Simulation summary

HSE06 ΔSCF on r2SCAN+rVV10 geometries predicts that an N atom (in C2H6N; bonded to 2 C, and to C of the surface) of reacted Sn(NMe2)4 (split into C7H21N3Sn (with CH3 from the slab, with no bond to the surface) and C2H6N (on Si)) on α-cristobalite SiO2(101) with 4.9 Si-CH3 per nm² (coverage 0.61 per nm²) (remark: not checked against measurements; other products may be lower) has a N 1s core-level shift relative to N bonded to 2 C and Sn in gas-phase Sn(NMe2)4 of 1.47 eV.

HSE06 ΔSCF on r2SCAN+rVV10 geometries predicts that an N atom (in C9H17HfN2O3; bonded to 2 C and Hf, and to Hf of the surface; one of 2 alike) of the adsorbed product of the step O-Hf(C5H5)(NMe2)2* + O3 → O-Hf(NMe2)2(C5H5O3)* (earlier: HfCp(NMe2)3 binds at O-H and loses NMe2 as HNMe2) on hydroxyl-covered monoclinic HfO$_2$($\bar{1}$11) with OH densities of 2.3 nm⁻² (terminal) and 2.3 nm⁻² (bridging) (coverage = 0.76/nm2) (remark: not checked against measurements; the product may have lower forms) has a XPS N 1s chemical shift referenced to N bonded to 2 C and one Hf in gaseous tris(dimethylamido)cyclopentadienylhafnium of 0.18 eV.

r2SCAN ΔSCF on r2SCAN+rVV10 geometries gives a surface N atom (bonded to 4 Ga; 2.8 Å below the surface's top heavy atom; one of 12 alike) of GaN(0001) with 3/4 ML of Cl (1 ML = one per top-layer Ga atom) (remark: its lab check passed, but had no case like this; the slab has an unscreened polarization field; the slab's own field lowers the top's lines by roughly 0.2 eV against the substrate's) a ΔBE(N 1s) vs. the substrate peak of -0.05 eV and a ΔBE_initial(N 1s) vs. substrate peak of -0.12 eV.

PBEsol ΔSCF on r2SCAN+rVV10 geometries gives an N atom (in C8H24N4Ta; bonded to 2 C and Ta; accepting an H bond from N; one of 4 alike) of the adsorbed product of the step N-H* + Ta(NMe2)5 → N-Ta(NMe2)4* + HNMe2 on NH$_2$/NH-terminated β-Si$_3$N$_4$(0001) with 6.0 NH$_2$ nm⁻² and 6.0 NH nm⁻² (coverage = 0.67/nm2) (remark: not checked against measurements; the product may have lower forms) a core-level N 1s binding-energy shift (relative to N bonded to 2 C and Ta in gaseous Ta(NMe2)5, the mean over its unlike such atoms) of -1.23 eV.

HSE06 ΔSCF on r2SCAN+rVV10 geometries gives an N atom (bonded to O and N, and to Si of the surface) of intact adsorbed N2O on Si(100)-p(2×2) (clean, buckled dimers) (coverage = 0.85/nm2) (remark: not checked against measurements; at best metastable, as a reacted form is lower; less sure, as electrons probably drifted into a level that the hole pulls down) a core-level N 1s binding-energy shift (relative to N bonded to N and O in gaseous N2O) of -5.84 eV.

r2SCAN ΔSCF on r2SCAN+rVV10 geometries predicts that an N atom (bonded to 2 H and N; donating an H bond to O) of intact adsorbed N2H4 on Ir(111)-(2×2) with 0.25 ML of O in fcc sites (coverage = 0.98/nm2) (remark: not checked against measurements) has a work-function-corrected N 1s BE shift (adsorbate-free surface Φ added) relative to N bonded to 2 H and N in gas-phase N$_2$H$_4$ of -0.92 eV, an initial-state N 1s CLS vs N bonded to 2 H and N in N$_2$H$_4$(g), with the adsorbate-free surface work function Φ added of 2.02 eV and a final-state term of the N 1s CLS (ref. N bound to 2 H and N in N$_2$H$_4$ gas, adsorbate-free surface WF added) of -2.94 eV.

RPBE ΔSCF on r2SCAN+rVV10 geometries predicts that an N atom (bonded to 3 H, and to Mo of the surface) of intact adsorbed NH3 on bare Mo(110) (coverage 0.89 per nm²) (remark: not checked against measurements) has a shift in N 1s core ionisation energy (binding energy plus adsorbate-free surface work function) relative to nitrogen attached to 3 H in NH$_3$ gas of -0.99 eV.